an isolated pair of neutral Ba and La atoms, lowest electronic state found, positive if the La end is positive | scalar-relativistic r²SCAN | dipole moment with the atoms 0.8 Å apart: -0.26 D | dipole moment with the atoms 0.9 Å apart: 0.29 D | dipole moment with the atoms 1 Å apart: 0.44 D | dipole moment with the atoms 1.1 Å apart: 0.30 D | dipole moment with the atoms 1.2 Å apart: 0.05 D | dipole moment with the atoms 1.3 Å apart: 0.01 D
gaseous FeI2 | PBE0-D3(BJ) | dipole moment of the molecule, μ: 0.00 D | E_HOMO: -7.71 eV | calculated HOMO–LUMO gap: 4.07 eV | zero point energy: 3.6 kJ/mol | molar entropy under standard conditions of pressure, 298 K: 325 J/(mol K) | ω of the strongest IR band (harmonic): 347 cm^-1